Calculated properties

We ran r2SCAN molecular dynamics on the recoil ejection of O from the surface of O/Ru(0001) at a coverage of 11.9 atoms/nm² (primary knock-on atom O in the topmost position, 3 O–Ru bonds to the slab, directed along the normal toward vacuum, 0.76 nm² cell, 0 K) (remark: this method missed its lab check on differences between elements' cohesive energies) and found that its energy threshold for recoil-induced ejection (E$_{thr}$) is 5.25 eV and its recoil-threshold to frozen-atom-removal energy ratio is 1.04. We ran rev-vdW-DF2 on the reaction Rh(EtCp)(cod)* → Rh(EtCp)* + cod* on Rh(111) precovered with 10.2 H per nm² (1.57 nm² cell, cod: 1,5-cyclooctadiene) (remark: this method missed its lab check on clean surfaces' barriers; DFT didn't follow the whole path) and found that its transition-state energy relative to the adsorbed reactant is 1.49 eV. We ran PW6B95-D3(BJ)//ωB97X-D3(BJ) on the exchange reaction MoOF$_4$(g) + Al(C$_2$H$_5$)$_3$(g) → MoO(C$_2$H$_5$)F$_3$(g) + Al(C$_2$H$_5$)$_2$F(g) (remark: not checked against measurements) and found that its reaction enthalpy ΔH$_r$ (298 K) is -102.5 kJ/mol. We ran HSE on an As substitutional on O in monoclinic O$_2$Zr (P2$_1$/c) (O site, CN = 3 (Zr), d$_{avg}$ = 2.09 Å, M = 1 μB (q = +6), 0 μB (q = +5), metastable at q = +6) (remark: it has rearranged away from the named sites; one charge is never the lowest (negative U); an unsure charge correction; such energies were too low in their lab check) and found that its vertical optical emission energy, conduction band to defect, charge +6 before capture is 3.96 eV. When a Zn atom (neighbours O at 1.97, 1.98, 1.98 and 2.01 Å; nearest metal Zn at 2.90 Å; 3.42 Å from the defect) at interstitial H (charge +1; as a hydroxyl; nearest metals Zn at 2.3 Å, In at 2.5 Å, In at 2.6 Å, In at 2.8 Å and In at 2.9 Å) in amorphous In-Zn mixed oxide with a molar In-to-Zn ratio of 1:2 is calculated with LAK ΔSCF on r2SCAN geometries (remark: not checked against measurements; a learned potential made the glass; without the cell's charged background, about 0.2 eV higher per unit of positive charge), the ΔBE(Zn 2p) relative to the Zn mean in the defect-free film is 0.11 eV. We ran LAK on r2SCAN geometries on a Zn atom (bonded to 4 O; 3.89 Å from the defect) at an O vacancy (charge 0; the missing O was bonded to 1 Ga and 2 Zn; nearest metals Zn at 1.6 Å, Zn at 1.6 Å, Ga at 1.6 Å, Zn at 3.3 Å and Zn at 3.4 Å) in amorphous Ga-Zn mixed oxide with a molar Ga-to-Zn ratio of 1:2 (remark: such values missed their lab check; a learned potential made the glass) and found that its ⁶⁷Zn quadrupole coupling constant (C_Q) is 24.5 MHz. We ran HISS on W on Hf's site next to a vacancy of O in monoclinic HfO2 (P21/c) (on the O site with 3 Hf neighbours at a mean 2.08 Å, net spin 2 μB at charge +2 and 1 μB at charge +1, in a metastable form at charge +2 and +1) (remark: such barriers missed their lab check, and real ones can be far lower) and found that its electron capture barrier from Marcus theory (initial charge state +2) is 0.51 eV. We ran r²SCAN on interstitial C next to a vacancy of Lu in Al3Lu (Pm-3m) (remark: not checked against measurements) and found that its relative formation energy of C (most stable site = 0) under extreme Al-rich conditions, at which a native defect forms at no energy cost is 0.04 eV, its relative formation energy of C (most stable site = 0) under extreme Lu-rich conditions, at which a native defect forms at no energy cost is 3.06 eV and its formation energy above that of the most favorable C site, for chemical potentials at the middle of their allowed range is 1.55 eV. When polar orthorhombic (Pca21) Hf$_{0.5}$Zr$_{0.5}$O$_2$ with Ba on 3.12% of the cation sites and compensating vacancies on 1.56% of the O sites ((001) film with ε$_{xx}$ = ε$_{yy}$ = +2% in the film plane, one Zr$_{16}$Hf$_{15}$BaO$_{63}$ SQS supercell, homogeneous reversal via space group Pbcm, O atoms traversing the cation planes) is calculated with r2SCAN+rVV10 (remark: not checked against measurements), the polarization switching barrier is 150.2 meV per formula unit, the end-point energy difference of the switching path (final minus initial) at fixed dopant arrangement is 1.0 meV per formula unit and the ferroelectric polarization P$_s$ along c, half of the total reversal 2P_s is 67.7 μC/cm2. We ran G0W0@ωB97X-D3(BJ)//ωB97X-D3(BJ) on gaseous MoCl(NH2) (name: amidochloromolybdenum) (remark: not checked against measurements) and found that its electron binding energy of occupied level 1, numbered downward from the highest with degenerate levels taken together is 8.2 eV, its electron binding energy of occupied level 2, numbered downward from the highest with degenerate levels taken together is 8.4 eV, its electron binding energy of occupied level 3, numbered downward from the highest with degenerate levels taken together is 9.1 eV, its electron binding energy of occupied level 4, numbered downward from the highest with degenerate levels taken together is 9.3 eV, its electron binding energy of occupied level 5, numbered downward from the highest with degenerate levels taken together is 10.6 eV and its electron binding energy of occupied level 6, numbered downward from the highest with degenerate levels taken together is 11.1 eV. We ran ωB97X-D3(BJ) on gaseous AlMe2(NC4H8)⁻ (doublet, anion of: dimethyl(pyrrolidino)aluminium) (remark: the ion is at best metastable) and found that its charge on the Al atom from Hirshfeld population analysis (HPA) is 0.09 e, its Hirshfeld charge on each CH3 ligand is -0.34 e, its Hirshfeld charge on the pyrrolidino ligand is -0.41 e, its Al Hirshfeld spin population is 0.72, its Hirshfeld spin population per CH3 ligand is 0.09 and its Hirshfeld spin population on the pyrrolidino ligand is 0.10. We ran rev-vdW-DF2 on SiH$_3$Cl* → SiH$_3$* + Cl* on tetragonal MoSi$_2$(112), Si-terminated, 2.4 (CH$_3$)$_3$CN nm⁻² precoverage (1.65 nm² surface supercell) (remark: this method missed its lab check on clean surfaces' barriers; the barrier may be too low, as DFT didn't follow the whole path) and found that its transition-state energy relative to the adsorbed reactant is 1.35 eV, its reverse activation energy relative to the separately adsorbed products is 2.17 eV and its transition-state energy relative to the gas-phase reactant is 1.01 eV. When BAs:Ge (F-43m, [Ge] = 2.3×10²¹ cm⁻³, 6.25% of the As sublattice) (neutral dopants in a periodic supercell, undoped r2SCAN lattice parameters, without SOC) is calculated with HSE06 on r2SCAN geometries (remark: this method missed its lab check), the theoretical ΔE$_g$ on doping (host-like band edges) is -0.174 eV. We ran harmonic transition-state theory on RPBE//rev-vdW-DF2 on the surface reaction PH$_2$* → PH* + H* over θ-CuAl$_2$(101) (Al/Cu termination) and found that its log10(k$_f$/s⁻¹) at 200 °C is 6.1, its log10(k$_f$/s⁻¹) at 300 °C is 7.4, its log10(k$_f$/s⁻¹) at 400 °C is 8.2 and its common logarithm of the rate constant of the back reaction in s⁻¹ per site, at 300 °C and unit coverages is 5.7. We ran ωB97X-D3(BJ) on the transition state of the gas-phase ligand exchange Co(tmeda)Cl2 + SiH2Cl2 → CoH(tmeda)Cl + SiHCl3 (quartet path; tmeda: tetramethylethylenediamine) and found that its breaking Co–Cl bond length is 2.56 Å, its Mayer bond order (MBO) of the Co–Cl bond being broken is 0.30, its breaking Si–H bond length is 1.60 Å, its Mayer bond order (MBO) of the Si–H bond being broken is 0.58, its interatomic distance R(Co-H) of the incipient bond is 1.72 Å and its Mayer bond index for the forming Co-H bond is 0.38. When one additional Ar atom incorporated in an amorphous Ta$_4$N$_5$ matrix (average over simulation cells, without tunneling correction) is calculated with PBEsol + harmonic transition-state theory on rescaled r2SCAN geometries and vibrations (remark: not checked against measurements; a cell of the glass isn't fully settled; the settled glass's own saddles weren't calculated, which makes the barrier unsure; a most stable site has a host atom moved to another place, and a lower one may have been missed; mostly host atoms move at a saddle, so the prefactor is poor; leaves out a cell with no converged saddle; for H in metallic glasses such barriers are mostly above the measured ones; a learned potential made the glass; may be off by several orders of magnitude), the lg(D/(m²·s⁻¹)) at 25 °C is -91.8, the lg(D/(m²·s⁻¹)) at 100 °C is -74.8 and the lg(D/(m²·s⁻¹)) at 400 °C is -44.8. When Sn diffusion via vacancies in Si$_2$Ta (P6$_2$22) (Si-site substitutional–vacancy pair, vacancy also on the Si site) is calculated with RPBE on r2SCAN geometries (remark: not checked against measurements), the solute–vacancy binding enthalpy at 0 K (positive when the pair is bound) is 0.43 eV. When an O vacancy near the amorphous SiO$_2$/β-Ga$_2$O$_3$($\bar{2}$01) interface (5.1 Å into the amorphous SiO2 from interface 1, total charge 0, reaction: Si-Si + H2 → Si-H + H-Si) is calculated with HSE06 + transition-state theory with a kT/h prefactor (remark: one path at one site in one model; not checked against measurements), the zero-point-corrected log10 of the reverse reaction rate in s⁻¹ at 125 °C is -18.8 and the zero-point-corrected log10 of the reverse reaction rate in s⁻¹ at 400 °C is -5.6. We ran harmonic transition-state theory on optB88-vdW//rev-vdW-DF2 on the reaction Al(CH3)3* → Al(CH3)2* + CH3* on Al-terminated NiAl(100) (remark: the same calculation in rev-vdW-DF2 missed its lab check on barriers; it probably has a faster way to split; an earlier saddle may be higher) and found that its log10(k$_f$/s⁻¹) at 200 °C is 12.7, its log10(k$_f$/s⁻¹) at 300 °C is 12.6, its log10(k$_f$/s⁻¹) at 400 °C is 12.6, its common logarithm of the rate constant of the back reaction in s⁻¹ per site, at 300 °C and unit coverages is 4.3 and its log₁₀ of the surface reaction probability per collision from the gas phase at 300 °C is 0.0. When an O atom (bonded to 2 Ga and 2 Zn; 3.27 Å from the defect) at an O vacancy holding one H (charge -1; as H on metal; the missing O was bonded to 1 Ga and 2 Zn; nearest metals Ga at 1.5 Å, Zn at 1.5 Å, Zn at 1.9 Å, Zn at 3.1 Å and Zn at 3.2 Å) in amorphous Ga-Zn oxide (Ga:Zn = 1:5) is calculated with r²SCAN (remark: such values missed their lab check; a learned potential made the glass; it may ionize in a larger cell; metals trap two of the electrons, and in HSE06 such forms are almost never as stable as charge +1; the sign means little, as η is near 1), the ¹⁷O quadrupolar coupling constant C_Q is 1.37 MHz and the asymmetry parameter η of the electric field gradient tensor is 0.92. When the complex formed by a C substitutional on O and a Mg substitutional on Hf in ordered Hf$_{0.5}$Zr$_{0.5}$O$_2$ (Pc) (polar orthorhombic phase, Hf and Zr in alternate (001) planes, charge -1, spin 1/2, on the O site with 2 Hf and 1 Zr at a mean 2.11 Å, about C1 symmetry, nucleus: O with 2 Hf at 2.06 to 2.38 Å and 2 Zr at 2.14 to 2.18 Å, 2.51 Å from the atom with the most spin) is calculated with PBEsol on HSE06 geometries, the isotropic ¹⁷O hyperfine constant A$_{iso}$ is -22.5 MHz, the electron–nuclear dipolar coupling constant T for ¹⁷O (A∥ = A$_{iso}$ + 2T) is -5.23 MHz, the C$_Q$(¹⁷O) is -1.25 MHz and the Voronoi spin population of the atom is 0.041 electrons. We ran r2SCAN+rVV10 on the reaction Si-O + CH3OH → Si-OCH3 + H-O of one molecule with one Si-O bond in HfSiO$_4$ glass (at one 1.63 Å bond picked as typical, with the attacked Si bonded to 4 O, and the leaving O to 1 Si and 1 Hf at an angle of 137° to the bond, before the molecule comes) (remark: a learned potential made the glass) and found that its Bader charge on the attacked Si atom is 3.24 e and its net Bader charge on the departing O is -1.51 e. We ran PW6B95-D3(BJ)//ωB97X-D3(BJ) on the gas-phase oxygen transfer Ir(EtCp)(CO) + N2O → IrO(EtCp)(CO) + N2 (remark: the same calculation in ωB97M-V missed its lab check on activation energies; strong spin-orbit coupling is left out; a far lower saddle may exist) and found that its transition-state enthalpy relative to the separated reactants at 298 K for the triplet pathway is 46.2 kJ/mol. We ran detailed balance with unit sticking on optB88-vdW//rev-vdW-DF2 on RuCl2(CO)3 adsorbed on Al/Ru-terminated RuAl(110) (remark: the same calculation in rev-vdW-DF2 missed its lab check on binding energies) and found that its log10(k$_d$/s⁻¹) for desorption at 200 °C is -30.0, its log10(k$_d$/s⁻¹) for desorption at 300 °C is -21.3 and its log10(k$_d$/s⁻¹) for desorption at 400 °C is -15.3.